Computed values

At the r²SCAN+rVV10 level, monoclinic Cs₃TiS₃ (P2₁/c, no. 14) shows an EFG V_zz (Ti) of 5.42 ×10²¹ V/m², an EFG asymmetry parameter η at the Ti site of 0.57, a Ti quadrupolar coupling magnitude of 32.4 MHz and a maximum titanium nuclear quadrupole resonance (NQR) frequency of 6.71 MHz.
According to r2SCAN meta-GGA, monoclinic Fe₂Pd₈Sn (C2/m, no. 12) has an EFG V_zz (Fe) of -1.39 ×10²¹ V/m², an EFG asymmetry parameter η at the Fe site of 0.11, an EFG V_zz (Sn) of -7.67 ×10²¹ V/m² and an EFG asymmetry parameter η at the Sn site of 0.12.